DFT results

r2SCAN+U and HSE06 gives pyroxene-type FeGeO3 an electronic permittivity of 3.65, an ionic permittivity of 5.19, a refractive index of 1.91, a birefringence of 0.053, a reflectance below the gap of 0.098 and an electronic polarisability of 6.42 Å³ per formula unit. r2SCAN+U+rVV10 and HSE06 predicts that C3H3LiMnO6 (space group P213, no. 198) has an electronic permittivity of 2.28, an ionic permittivity of 2.44, a refractive index of 1.51, a birefringence of 0.000, a reflectance below the gap of 0.041 and an electronic polarisability of 11.6 Å³ per formula unit. r2SCAN predicts that Cs2NaCo(CN)6 (space group P21/c, no. 14) has an electronic permittivity of 2.47, an ionic permittivity of 3.06, a refractive index of 1.57, a birefringence of 0.008, a reflectance below the gap of 0.050 and an electronic polarisability of 24.3 Å³ per formula unit. HSE06 gives Zr2Pt2AlBi (space group I-42d, no. 122) an electronic permittivity of 16.4, a refractive index of 4.04, a birefringence of 0.019, a reflectance below the gap of 0.364 and an electronic polarisability of 25.7 Å³ per formula unit. r2SCAN gives Ca2AsPO7 (space group Cm, no. 8) an electronic permittivity of 2.77, an ionic permittivity of 4.99, a refractive index of 1.66, a birefringence of 0.036, a reflectance below the gap of 0.062 and an electronic polarisability of 13.3 Å³ per formula unit. r2SCAN predicts that Ba3ZnTiWO9 (space group P63mc, no. 186) has an electronic permittivity of 4.36, an ionic permittivity of 20.0, a refractive index of 2.09, a birefringence of 0.025, a reflectance below the gap of 0.124 and an electronic polarisability of 26.2 Å³ per formula unit. r2SCAN gives ZnAlAsSe (space group R3m, no. 160) an electronic permittivity of 7.30, an ionic permittivity of 2.66, a refractive index of 2.70, a birefringence of 0.024, a reflectance below the gap of 0.211 and an electronic polarisability of 14.7 Å³ per formula unit. HSE06 gives SrLaZnRuO6 (space group Pc, no. 7) an electronic permittivity of 5.31, a refractive index of 2.31, a birefringence of 0.024, a reflectance below the gap of 0.156 and an electronic polarisability of 17.4 Å³ per formula unit. HSE06 predicts that BaGaAlTe4 (space group P4/nbm, no. 125) has an electronic permittivity of 6.68, a refractive index of 2.59, a birefringence of 0.282, a reflectance below the gap of 0.196 and an electronic polarisability of 38.1 Å³ per formula unit. r2SCAN and r2SCAN+rVV10 gives Sn2SeS3 (space group P-1, no. 2) an electronic permittivity of 6.82, an ionic permittivity of 6.39, a refractive index of 2.61, a birefringence of 0.545, a reflectance below the gap of 0.199 and an electronic polarisability of 22.9 Å³ per formula unit. HSE06 gives Sr3GeSe4 (space group Pmn21) an electronic permittivity of 5.68, a refractive index of 2.38, a birefringence of 0.091, a reflectance below the gap of 0.167 and an electronic polarisability of 34.2 Å³ per formula unit. r2SCAN and r2SCAN+rVV10 predicts that TlGaCl4 (space group Pnma, no. 62) (remark: has imaginary modes) has an electronic permittivity of 3.15, a refractive index of 1.77, a birefringence of 0.054, a reflectance below the gap of 0.078, an electronic polarisability of 17.0 Å³ per formula unit and a highest polar longitudinal frequency of 401 cm-1.